DFT results

Calculations on the aqueous cleavage of the Si-As bond of SiF3-AsH2 (a cluster model of arsenic-doped silicon) by F⁻ (3 further explicit waters, etchant at 1 mol/L, associative path) with ωB97M-V/SMD//B3LYP-D4 (remark: this method missed its lab check; no saddle was found, so a constrained structure stands in for it) yield an electronic energy of the first transition state relative to the separated reactants (Si-F forms) of -23.0 kJ/mol.